Calculated properties

Compound	Space group	Case	Theory	Remark	Result
Zn2CoTeO6	C2/c	-	r2SCAN+U	-	Te rms displacement from equilibrium along a, ⟨u_a²⟩^(1/2), at 298 K 0.063 Å; root-mean-square displacement of tellurium atoms along b at 298 K 0.057 Å; u_rms,∥c(Te, 298 K) 0.055 Å; O rms displacement from equilibrium along a, ⟨u_a²⟩^(1/2), at 298 K 0.087 Å; root-mean-square displacement of oxygen atoms along b at 298 K 0.080 Å; u_rms,∥c(O, 298 K) 0.076 Å
In2SeS2	I4_1md	-	r2SCAN and r2SCAN+rVV10	-	high-frequency relative permittivity 4.79; phonon contribution to the static permittivity 2.87; refractive index n 2.19; birefringence δ 0.056; optical reflectivity at photon energies below E_g 0.139; electronic polarisability 20.1 Å³ per formula unit
LaIr2Si2	I4/mmm	-	r²SCAN	-	root-mean-square displacement of La along one axis at 298 K 0.067 Å; root-mean-square displacement of Ir along one axis at 298 K 0.057 Å; root-mean-square displacement of Si along one axis at 298 K 0.066 Å
intermetallic NbPtGa	F-43m	-	r²SCAN	-	high-frequency relative permittivity 22.9; phonon contribution to the static permittivity 6.31; refractive index n 4.79; birefringence δ 0.000; optical reflectivity at photon energies below E_g 0.428; electronic polarisability 11.5 Å³ per formula unit
cesium molybdenum sulfide (CsMo3S3)	P6_3/m	p-type transport	r2SCAN+SOC	The undoped crystal's own electrons and holes change the coefficient by 10 μV/K or more up to 10²⁰ per cm³ at 300 K, up to 10²⁰ at 600 K and up to 10²⁰ at 900 K, and the second set's often at heavier doping and lower temperature too. Those values, of which some even have their sign reversed, hang on the gap, and on giving electrons and holes the same relaxation time. r2SCAN usually makes a gap too narrow. HSE06 gives these bands a gap of 0.02 eV	600 K Seebeck coefficient when doped to 1e+18 carriers per cubic centimeter -2 μV/K; 600 K Seebeck coefficient when doped to 1e+19 carriers per cubic centimeter -1 μV/K; 600 K Seebeck coefficient when doped to 1e+20 carriers per cubic centimeter 1 μV/K
ordered Sr0.5Ca0.5Se	R-3m	-	r2SCAN+rVV10	-	averaged Sr self-IFC 84 N/m; averaged Ca self-IFC 73 N/m; averaged Se self-IFC 81 N/m
orthorhombic Sb2Se3	-	-	HSE06+SOC	-	σ_a/τ (undoped, 900 K) 0.00072 ×10¹⁸ per Ω m s; conductivity-to-relaxation-time ratio (undoped, b direction, 900 K) 0.0095 ×10¹⁸ per Ω m s; intrinsic σ/τ along c at 900 K 0.0035 ×10¹⁸ per Ω m s
intermetallic MgTiIr2	Fm-3m	-	r²SCAN	-	phonon free energy at 50 K 40 meV per atom; phonon free energy at 100 K 37 meV per atom; phonon free energy at 200 K 23 meV per atom; phonon free energy at 298 K -2 meV per atom; phonon free energy at 600 K -118 meV per atom; phonon free energy at 1000 K -331 meV per atom
Ba2Cu2P2Te2O13	C2/c	-	r²SCAN	-	phonon free energy at 50 K 72 meV per atom; phonon free energy at 100 K 70 meV per atom; phonon free energy at 200 K 58 meV per atom; phonon free energy at 298 K 39 meV per atom; phonon free energy at 600 K -55 meV per atom; phonon free energy at 1000 K -232 meV per atom
potassium aluminum fluoride (K2AlF5)	P4/mmm	-	HSE06	-	high-frequency relative permittivity 1.78; refractive index n 1.33; birefringence δ 0.022; optical reflectivity at photon energies below E_g 0.021; electronic polarisability 6.34 Å³ per formula unit
Cu2HgGeSe3S	Cm	free carriers (electrons)	r2SCAN+SOC	The undoped crystal's own electrons and holes change the coefficient by 10 μV/K or more up to 10¹⁸ per cm³ at 300 K, up to 10¹⁹ at 600 K and up to 10¹⁹ at 900 K, and the second set's often at heavier doping and lower temperature too. Those values hang on the gap, and on giving electrons and holes the same relaxation time. r2SCAN usually makes a gap too narrow. HSE06 gives these bands a gap of 0.58 eV	peak τ-scaled power factor σS²/τ at 300 K 3.5 ×10¹⁰ W/(m K² s); peak τ-scaled power factor σS²/τ at 600 K 12 ×10¹⁰ W/(m K² s); peak τ-scaled power factor σS²/τ at 900 K 23 ×10¹⁰ W/(m K² s)
strontium calcium germanide (SrCaGe)	Pnma	300 K	r²SCAN	-	median mean free path (MFP) of heat-conducting phonons 18 nm; median v_g (heat carriers) 2.1 km s⁻¹; median lifetime of the phonons responsible for heat conduction 7.7 ps